First-principles data

| compound | space group | theory | remark | ω_max(Γ) [cm^-1] |
|---|---|---|---|---|
| Sc6Ru7Ga16 | Fm-3m, cubic | r2SCAN | has imaginary modes; without LO-TO splitting | 274 |
| ZrTeS2 | P21/m, monoclinic | r2SCAN+rVV10 | without LO-TO splitting | 335 |
| Ag2CuF4 | C2/m, monoclinic | r2SCAN | has imaginary modes; without LO-TO splitting | 594 |
| Sc4OsCl4 | C2/c, monoclinic | r2SCAN | without LO-TO splitting | 328 |
| CuTi2(PO4)3 | R-3c | r2SCAN | has imaginary modes; without LO-TO splitting | 1192 |
| Al(OH)2At·2H2O | C2/c, monoclinic | r2SCAN+rVV10 | without LO-TO splitting | 3726 |
| Na2AgF4 | P21/c | r2SCAN | without LO-TO splitting | 461 |
| NiFeTa4O12 | Cmmm, orthorhombic | r2SCAN+U | without LO-TO splitting | 888 |
| YMnAlO5 | Pbam, orthorhombic | r2SCAN+U | without LO-TO splitting | 812 |
| Ba4Fe2WMoO12 | C2 | r2SCAN+U | without LO-TO splitting | 804 |
| TbH2Br | R-3m, rhombohedral | r2SCAN+rVV10 | without LO-TO splitting | 1265 |
| SrZrV2O8 | C2/m, monoclinic | r2SCAN | without LO-TO splitting | 971 |